First-principles data

Crystal  System  Functional  Remark  Result
a-SiO₂ surface at a coverage of 4.1 OH/nm²  band of the Si-O stretch of OH bonded to Si (mixed with the motion of the slab's own bonds; 4 modes per cell) at the reacting site after the step O-H* + SiMe3(NEt2) → O-SiMe2(NEt2)* + CH4, simulation cell of 1.5 nm²  r2SCAN+rVV10  such values missed their lab check in r2SCAN+rVV10; one small patch, and a learned potential made the glass; the product may have lower forms  harmonic wavenumber (intensity-weighted mean) 961 cm-1; harmonic wavenumber with D in place of H 913 cm-1
hydroxylated monoclinic HfO2(-111), with 2.3 terminal OH and 2.3 bridging OH per nm²  band of the O-H stretch of hydrogen-bonded OH bonded to two Hf (the higher in wavenumber of 2 such; one mode per cell) at the reacting site after the step O-H* + O-Hf(OH)3* → (O)2Hf(OH)2* + H2O (earlier: HfCl4 binds at O-H and loses Cl as HCl, then H2O replaces the grafted group's Cl with OH, releasing HCl (three times)), 1.3 nm² cell  rev-vdW-DF2  such values missed their lab check in r2SCAN+rVV10; the product may have lower forms  harmonic wavenumber 3502 cm-1
hydroxylated α-Al₂O₃(0001) surface with 15.3 bridging OH groups per nm²  band of the Al-O stretch of OH bonded to two Al and Hf (one mode per cell) at the reacting site before the step O-H* + O-Hf(OH)3* → (O)2Hf(OH)2* + H2O (earlier: HfCl4 binds at O-H and loses Cl as HCl, then H2O replaces the grafted group's Cl with OH, releasing HCl (three times)), simulation cell of 1.4 nm²  DFT (PBEsol)  such values missed their lab check in r2SCAN+rVV10; less sure, as it couples to atoms that were held  harmonic wavenumber 635 cm-1
bare (110)-oriented Mo  band of the antisymmetric Mo-O stretch of O bonded to C and three Mo (mixed with the skeletal bend at Mo bonded to 10 Mo and O; one mode per cell) at the reacting site before the step OMe* + H* → MeOH (earlier: MeOH dissociates at a bond to H), simulation cell of 1.1 nm²  rev-vdW-DF2  such values missed their lab check in r2SCAN+rVV10  harmonic wavenumber 331 cm-1
a-InGaZnO₄ surface at a coverage of 6.9 OH/nm²  band of the O-H stretch of OH bonded to Ga and In (one mode per cell) at the reacting site after the step O-H* + O-SiH2(NHtBu)* → (O)2SiH2* + tBuNH2 (earlier: SiH2(NHtBu)2 binds at O-H and loses NHtBu as tBuNH2), simulation cell of 1.2 nm²  DFT (PBEsol)  such values missed their lab check in r2SCAN+rVV10; one small patch, and a learned potential made the glass; the product may have lower forms  harmonic wavenumber 3666 cm-1
otherwise H-covered Si(111)  band of the Si-H stretch of SiH bonded to two Cl and Si (one mode per cell) at the reacting site after the step SiHCl3(g) → SiHCl2* + Cl* (at two neighbouring top atoms (bare Si and bare Si)), 1.2 nm² cell  rev-vdW-DF2  the product may have lower forms  harmonic wavenumber 2149 cm-1
hydroxylated hexagonal La₂O₃(0001) with 10.0 × 10¹⁴ OH per cm²  band of the Hf-O stretch of OH bonded to Hf and two La (mixed with the skeletal bend at La bonded to eight O; one mode per cell) at the reacting site before the step O-HfCl3* + H2O → O-HfCl2(OH)* + HCl (earlier: HfCl4 binds at O-H and loses Cl as HCl), simulation cell of 1.2 nm²  r2SCAN+rVV10  such values missed their lab check in r2SCAN+rVV10; one of several forms of this termination  harmonic wavenumber 470 cm-1
GaN(101̄0) slab with a single H adsorbed on every top-layer N and a single NH₂ on every top-layer Ga  band of the scissor of NH2 bonded to Ga (one mode per cell) at the reacting site after the step N-H* + SiMe3(NMe2) → N-SiMe3* + HNMe2, simulation cell of 1.0 nm²  DFT (PBEsol)  another conformer than in r2SCAN+rVV10; the product may have lower forms  harmonic wavenumber 1510 cm-1